Computed values

Q: What does r2SCAN give for Nb3Ag2 (Fmmm)?
A: The V/N is 17.7 Å^3/atom.

Q: What does PBEsol give for AgIrCu (P4/nmm)?
A: The V/N is 14.0 Å^3/atom.